First-principles data

| Crystal | Case | Method | Remark | C 1s core-electron binding energy shift (ΔCEBE) from the C site with 3 H and one Si as bonded neighbours in an isolated SiMe3Cl molecule [eV] |
|---|---|---|---|---|
| α-cristobalite SiO2(101) with 4.9 single silanols per nm² | C atom (in C3H9Si; bonded to 3 H and Si; one of 3 alike) of the adsorbed product of the step O-H* + SiMe3Cl → O-SiMe3* + HCl, coverage 0.61 per nm² | HSE06 ΔSCF on r²SCAN+rVV10 geometries | not checked against measurements; the product may have lower forms | -0.55 |